- Sr3CaAs2H2 (space group Fmmm): GGA-PBEsol average distance from Ca to its 2 nearest neighbors 2.384 Å